First-principles data

1. 4H-SiC, Sc-O pair (Sc_{Si}–O_{C}), 4H polytype, charge 0, spin 1/2, on the hexagonal site of C and the quasi-cubic site of Si, about C1 symmetry, nucleus: C with 4 Si at 1.86 to 1.89 Å, 1.86 Å from the atom with the most spin, the higher in isotropic coupling's size of 2 such: r²SCAN on HSE06 geometries (remark: in a test radical the isotropic part was over 25% off the all-electron value) ¹³C Fermi contact term a 28.4 MHz, ¹³C anisotropic hyperfine parameter b (A∥ = a + 2b) 5.43 MHz
2. C (Fd-3m), Mg-Be pair (Mg_{C}–Be_{C}), charge 0, spin 1, about C3v symmetry, nucleus: C with 3 C at 1.49 to 1.51 Å and 1 Mg at 2.00 Å, with the most spin, mean of 3 alike: HSE06 ¹³C Fermi contact term a 57.2 MHz, ¹³C anisotropic hyperfine parameter b (A∥ = a + 2b) 25.7 MHz, atomic spin population (Voronoi partitioning) 0.440 electrons, PAW-sphere s spin population of the atom 0.025 electrons, integrated p spin density inside the atomic PAW sphere 0.279 electrons